DFT results

At the rev-vdW-DF2 level, Cu(CH3C(O)CHC(CH2)O)(acac) adsorbed on Al/Cu-terminated η2-CuAl(001) (axes b < c < a) (acac: acetylacetonate) (remark: this method missed its lab check) shows a formation energy referenced to solid Cu and gas-phase CH₄, H₂O and H₂ of 6.91 eV. According to HSE06 hybrid DFT, the V_O + 2F defect close to the HfO₂/GaN(0001) interface (interface 1, GaN (0001) (Ga face)/amorphous HfO₂, d = 0.8 Å into the HfO₂) (remark: one site in one model; includes a wider rearrangement of the stack; not checked against measurements) has a binding energy (positive if bound) relative to 2 separate atoms of interstitial F 4.2 Å into the amorphous HfO2 (Fermi level at the CBM of GaN) of 0.69 eV. At the r2SCAN ΔSCF on r2SCAN+rVV10 geometries level, an O atom (in C11H19O2; bonded to C, and to Hf of the surface; accepting an H bond from O; one of 2 alike) of reacted 2,2,6,6-tetramethyl-3,5-heptanedione (enol) (split into C11H19O2 (on Hf) and H (on O)) on hydroxylated (1̄11) surface of monoclinic HfO₂ with 2.3 terminal and 2.3 bridging OH groups per nm² (adsorbate coverage of 0.57 per nm²) (remark: its lab check passed, but had no case like this; other products may be lower) shows an O 1s binding energy (referenced to the vacuum level of the adsorbate-free surface, calibrated to one measured line) of 536.65 eV, an O 1s binding energy shift relative to the substrate peak of 1.44 eV, an O 1s CLS in the initial-state approximation, relative to the substrate peak of 0.79 eV and a final-state (screening) contribution to the O 1s binding energy shift from the substrate line of 0.65 eV. According to DFT (PBEsol), Pca2₁ Hf₀.₅Zr₀.₅O₂ with 12.5% Y on cation sites, compensated by vacancies on 3.12% of O sites ((001) thin film, -2% epitaxial strain, one Hf₁₄Zr₁₄Y₄O₆₂ SQS supercell, lowest unconstrained path found for ferroelectric switching of 32 f.u.) (remark: not checked against measurements) has an energy barrier to polarisation reversal, ΔEb of 47.2 meV per formula unit. At the r2SCAN+rVV10 level, the reaction Si-C + HCl → Si-Cl + H-C of one molecule with one Si-C bond in amorphous SiOCN with 11% H (modelled as Si40O40N18C10H14) (at one 1.88 Å bond picked as typical, with the attacked Si bonded to 2 O and 2 C, and the leaving C to 2 H and 2 Si at angles of 106°, 107° and 120° to the bond, with the molecule beside it, before it reacts) (remark: the glass is a bond-switching model) shows a Si(attacked)–C(leaving) distance of 1.88 angstrom, a Si–Cl distance (attacked atom to the molecule's Cl) of 4.13 angstrom, a Cl–H distance (Cl from the molecule, H the transferred atom) of 1.32 angstrom and a distance between the leaving C and the transferred H of 4.48 angstrom. According to RPBE//rev-vdW-DF2, the reaction N2H4* → 2 NH2* on Mo(321) precovered with 3.0 (CH3)3CN per nm² (1.67 nm² cell) (remark: the layer has a lower arrangement that the search missed; the layer rearranges into a higher form than its reference, and a lower one may exist; the search may have missed a lower arrangement of the layer) has an Ea from the adsorbed reactant of 0.40 eV and a transition-state energy relative to the separately adsorbed products of 3.78 eV. At the harmonic transition-state theory on optB88-vdW//rev-vdW-DF2 level, the reaction RuOF4* → RuF4* + O* on Ru(0001) precovered with 7.9 CO per nm² (1.02 nm² cell) (remark: the same calculation in rev-vdW-DF2 missed its lab check on clean surfaces' barriers; may be too fast, as any rise to the separated fragments isn't counted) shows a log₁₀ of the forward rate constant kf (s⁻¹) at 200 °C of 11.3, a log₁₀ of the forward rate constant kf (s⁻¹) at 300 °C of 11.6, a log₁₀ of the forward rate constant kf (s⁻¹) at 400 °C of 11.7 and a log10(reaction probability per collision from the gas) at 300 °C, site blocking by the layer ignored of 0.0. According to rev-vdW-DF2 on r2SCAN+rVV10 geometries, one Cl atom on free-standing graphene with a divacancy whose 4 rim atoms are replaced by O (at the transition state for passing through) (remark: bonds of the sheet break open; the spin state depends on the k-mesh) has a total spin moment Ms of 0.00 μ_B. According to rev-vdW-DF2, CO₂ adsorbed on (111)-oriented, Ni/Si-terminated NiSi after prior adsorption of 8.6 CO per nm² (A = 1.16 nm²) (remark: the layer rearranges into a higher form than its reference, and a lower one may exist) has a minimum bond length from adsorbed-species oxygen to surface silicon of 1.70 angstrom, a minimum bond length from adsorbed-species carbon to surface silicon of 2.00 angstrom and a d_max(O-C) within the adsorbate of 1.38 angstrom. According to rev-vdW-DF2, the band of the antisymmetric N-H stretch of NH2 bonded to Si (the higher in wavenumber of 2 such; one mode per cell) at the reacting site before the step N-H* + HfCl4 → N-HfCl3* + HCl on a-Si₃N₄ surface model with NH₂ and NH terminations (areal densities of 4.3 and 4.3 nm⁻², respectively) (simulation cell of 1.2 nm²) (remark: not checked against measurements; one small patch, and a learned potential made the glass) has an out-of-plane IR intensity per cell of 3.0 km/mol. According to LAK on r2SCAN geometries, an O atom (bonded to 2 Ga and 1 Zn; 3.90 Å from the defect) at interstitial H (charge -1; as a hydroxyl; nearest metals Zn at 2.5 Å, Ga at 2.5 Å, Ga at 2.5 Å, Ga at 2.6 Å and Ga at 2.8 Å) in amorphous oxide of Ga and Zn in the atomic ratio 5:1 (remark: such values missed their lab check; a learned potential made the glass; metals trap two of the electrons; includes a lasting rearrangement of the glass) has a ¹⁷O NMR quadrupolar coupling parameter C_Q of 5.04 MHz. At the HSE06 hybrid DFT level, an O atom (bonded to 3 Al at 1.73 to 1.90 Å; 4.3 Å from the defect's centre; 2.1 Å into the amorphous Al2O3 from the interface) at an O vacancy with 2 N in place of 2 O beside it (charge 0; 0.6 Å into the amorphous InGaZnO4 from the interface) in a stack of amorphous Al2O3 on amorphous InGaZnO4 (remark: one small model of the interface; includes a wider rearrangement of the stack) shows an IAO-derived net atomic charge q(O) in the ground state of -0.91 e. At the PBEsol on rescaled r2SCAN geometries level, a free-standing (110) slab, 0.64 nm thick, of OsAl (Pm3̄m) (number of atomic layers: 3, T: 300 K, transport axis: [11̄0]) (remark: not checked against measurements) shows a ballistic electrical conductance per unit width with a rigid -0.2 eV shift of the Fermi level of 8.10 G₀/nm, a ballistic electrical conductance per unit width with a rigid -0.1 eV shift of the Fermi level of 7.85 G₀/nm, a ballistic electrical conductance per unit width with a rigid +0.1 eV shift of the Fermi level of 9.27 G₀/nm and a ballistic electrical conductance per unit width with a rigid +0.2 eV shift of the Fermi level of 7.61 G₀/nm. At the HSE06 hybrid DFT level, F on O's site next to N on O's site in monoclinic ZrO2 (P21/c) (charge +1, spin 1/2, on the O site with 3 Zr at a mean 2.09 Å and the O site with 3 Zr at a mean 2.09 Å, about C1 symmetry, nucleus: Zr with 5 O at 2.04 to 2.23 Å, 1 F at 2.20 Å and 1 N at 2.20 Å, 2.2 Å from the atom with the most spin) (remark: this charge is never the stable one) shows a ⁹¹Zr quadrupole coupling constant CQ of -37.4 MHz, an EFG asymmetry parameter η of 0.79, a Voronoi spin population of the atom of -0.009 electrons, a site-projected net spin of s character (PAW sphere) of -0.003 electrons, an atomic p spin population ρp (PAW sphere) of -0.001 electrons and a d contribution to the site's PAW-sphere spin magnetisation of -0.010 electrons. At the rev-vdW-DF2 level, the reaction RuHCl3* → RuCl3* + H* on Al/Ru-terminated RuAl(110) (remark: this method puts whole depositions too far uphill) shows a reaction energy with each species adsorbed separately of 0.13 eV. According to HSE06 hybrid DFT, a Si dangling bond (backed by two C and one N) with added Cl near the interface of nitrided SiO2 on 4H-SiC(11-20) (0.7 Å into the 4H-SiC from interface 2) (remark: one site in one model; the site was built around H, so may be tight; a lower structure may be missing; not checked against measurements) has a reaction energy ΔE for passivation with Cl₂ molecules as the atom reservoir (ΔE < 0 if exothermic, EF at midgap in 4H-SiC) of -2.56 eV and a passivation energy E_pass (HCl in, 1/2 H₂ out, negative = exothermic) at midgap Fermi level of 4H-SiC of -1.58 eV. At the RPBE on r2SCAN geometries level, Ir diffusion via vacancies in Ti₂AlN (P6₃/mmc) (substitutional on the Al site, paired with V_Al) (remark: not checked against measurements; activation energies built on it missed their lab check) shows an activation energy for migration within the (001) plane of 0.82 eV and an energy of the highest solute–vacancy exchange transition state above the lowest-energy solute–vacancy pair of 0.81 eV. At the r2SCAN meta-GGA level, V_O with added H near the a-HfO₂/a-Al₂O₃ interface (at a depth of 0.1 Å in amorphous Al₂O₃ from interface 1) (remark: one site in one model; a lower structure may be missing; the passivant doesn't stay bonded at the defect; its depth differs with its charge; not checked against measurements) shows a ΔE_pass relative to H₂ molecules, EF at mid-gap of a-HfO₂ (negative = exothermic) of -0.27 eV. According to rev-vdW-DF2, the band of the bend of CH bonded to two C and Zr (mixed with the C-C stretch of CH bonded to two C and Zr; the highest in wavenumber of 6 such; 2 modes per cell) at the reacting site after the step O-SiMe3* + ZrCp(NMe2)3 → O-Zr(C5H5)(NMe2)2* + SiMe3(NMe2) (earlier: SiMe3(NMe2) binds at O-H and loses NMe2 as HNMe2) on Q³ α-cristobalite SiO₂(101) surface (4.9 SiOH nm⁻²) (simulation cell of 1.6 nm²) (remark: such values missed their lab check in r2SCAN+rVV10; the product may have lower forms) has an intensity-weighted mean harmonic frequency of 1428 1/cm. According to r2SCAN+rVV10, SiH3(NMe2) adsorbed on Si(100)-(2×1), with one Br on each dimer atom (molecularly adsorbed at 0.85 per nm²) has a net Bader charge of the adsorbate of 0.03 e and an adsorbate-induced shift of the vacuum level of -0.14 eV. At the PBE0-D3(BJ) on r2SCAN+rVV10 geometries level, the reaction Ga-O + HF → Ga-F + H-O of one molecule with one Ga-O bond in non-crystalline Ga₂O₃ (for cleavage of one 1.84 Å bond selected for a low transition-state energy, where the attacked Ga has 4 O neighbors and the departing O has 3 Ga neighbors, with angles of 94° and 118° to the bond at that O) (remark: not checked against measurements; a learned potential made the glass; the search is unsure in glasses with a metal) shows an initial-state energy (molecule next to the bond) referenced to the free gas and the bare glass of -0.34 eV. At the r2SCAN with semicore states level, a Ga atom (bonded to 4 O at 1.83 to 1.92 Å) in amorphous InGaZnO_x (In/Ga/Zn molar ratio 1/4/1) (pristine structure from quench run 3) (remark: such values missed their lab check; a learned potential made the glass) shows a ⁷¹Ga quadrupole coupling constant (C_Q) of 14.4 MHz. According to transition-state theory with Eckart tunneling on ωB97M-V//ωB97X-D3(BJ), the gas-phase protolysis Co(Me-amd)2 + N2H4 → Co(Me-amd)(NH2NH) + HMe-amd (HMe-amd: N,N'-dimethylacetamidine, Me-amd: N,N'-dimethylacetamidinate) (remark: this method missed its lab check on rates; in ωB97M-V at 300 °C it's limited by the products' separation, so only an upper bound; a ground state's spin is unsure; overstated, as the saddle lies below the reactants) has a log10 of the fraction of collisions leading to reaction at 100 °C (high-pressure limit) of -8.8, a log10 of the fraction of collisions leading to reaction at 200 °C (high-pressure limit) of -6.5, a log10 of the fraction of collisions leading to reaction at 300 °C (high-pressure limit) of -4.9 and a log10 of the fraction of collisions leading to reaction at 400 °C (high-pressure limit) of -3.9. According to TASK on r2SCAN geometries, BAs (F-43m) with Se on 3.12% of the As sites (1.1×10²¹ cm⁻³) (periodic array of neutral dopants, at the undoped r2SCAN lattice, no spin-orbit coupling) (remark: the same calculation in HSE06 missed its lab check) has a m*e,opt of the undoped host in the RBA at matched carrier density of 0.347 m0 and an unscreened Drude plasma frequency of the pure host with equivalent rigid-band electron doping of 2.13 eV.